Computed values

Task: estimate the HSE06 on r²SCAN+rVV10 geometries result for a 5-layer stack of MoS2 in AbA BaB AcA CaC AcA stacking (site letters run upward through the stack, cations lowercase and anions uppercase) (remark: not checked against measurements).
Answer: K-point conduction-band minimum (CBM) measured from the upper-surface vacuum level -4.270 eV, layer-resolved CBM weight (layer 1, numbered bottom to top) 0.00 %, layer-resolved CBM weight (layer 2, numbered bottom to top) 100 %, layer-resolved CBM weight (layer 3, numbered bottom to top) 0.00 %, layer-resolved CBM weight (layer 4, numbered bottom to top) 0.00 % and layer-resolved CBM weight (layer 5, numbered bottom to top) 0.00 %

Q: What does rev-vdW-DF2 with spin-orbit coupling give for a 5-layer stack of BN in Ab Ba Cb Ba Ab stacking (site letters run upward through the stack, cations lowercase and anions uppercase) (remark: not checked against measurements)?
A: The E_CBM at M w.r.t. the vacuum above the top surface is -1.770 eV, the layer-resolved CBM weight (layer 1, numbered bottom to top) is 14 %, the layer-resolved CBM weight (layer 2, numbered bottom to top) is 24 %, the layer-resolved CBM weight (layer 3, numbered bottom to top) is 23 %, the layer-resolved CBM weight (layer 4, numbered bottom to top) is 24 % and the layer-resolved CBM weight (layer 5, numbered bottom to top) is 14 %.

Task: estimate the r²SCAN+rVV10 result for AbA/BcB/CaC/AbA/BcB-stacked 5L WSe2 (site letters run upward through the stack, cations lowercase and anions uppercase) (remark: not checked against measurements).
Answer: E_CBM(0.56 Γ→K) − E_vac (top side) -3.924 eV, layer-resolved CBM weight (layer 1, numbered bottom to top) 24 %, layer-resolved CBM weight (layer 2, numbered bottom to top) 39 %, layer-resolved CBM weight (layer 3, numbered bottom to top) 26 %, layer-resolved CBM weight (layer 4, numbered bottom to top) 9 % and layer-resolved CBM weight (layer 5, numbered bottom to top) 2 %

Task: estimate the HSE06 on r²SCAN+rVV10 geometries result for a 5-layer stack of WS2 in AbA CaC AbA BcB CbC stacking (site letters run upward through the stack, cations lowercase and anions uppercase) (remark: not checked against measurements).
Answer: K-point conduction-band minimum (CBM) measured from the upper-surface vacuum level -3.902 eV, layer-resolved CBM weight (layer 1, numbered bottom to top) 0.00 %, layer-resolved CBM weight (layer 2, numbered bottom to top) 100 %, layer-resolved CBM weight (layer 3, numbered bottom to top) 0.00 %, layer-resolved CBM weight (layer 4, numbered bottom to top) 0.00 % and layer-resolved CBM weight (layer 5, numbered bottom to top) 0.00 %